{"compound": "TiCu", "space_group": "Cmcm", "observed": "TiCu (amorphous): density 6.25 g/cm³", "method": "GGA-PBEsol", "density [g/cm³]": 6.707, "mean distance to the nearest neighbour [Å]": 2.556, "lattice constant a [Å]": 2.556, "lattice constant b [Å]": 10.14, "lattice constant c [Å]": 4.259, "mean distance from the Ti site to its 13 nearest neighbours [Å]": 2.772}
{"compound": "AlScYN3", "space_group": "P3m1", "method": "LDA", "density [g/cm³]": 5.102, "mean distance to the nearest neighbour [Å]": 2.194, "lattice constant a [Å]": 3.157, "lattice constant c [Å]": 7.651, "mean distance from the Al site to its 6 nearest neighbours [Å]": 2.132}